With rev-vdW-DF2, we obtain for the reaction Ni(EtCp)2* → Ni(EtCp)* + (EtCp)* on Ni/Si-terminated NiSi(111) precovered with 3.9 I per nm² (surface cell area 1.54 nm²) (remark: the barrier may be too high, as the path starts above the reactants' lowest state) a d(Ni–C) at the transition state for the bond being cleaved of 2.91 Å, a magnitude of the TS imaginary frequency with the slab atoms held fixed of 56 cm⁻¹, a net adsorbate charge at the transition state from Bader analysis of -1.46 e and a zero-point energy correction to the forward activation energy of -0.06 eV.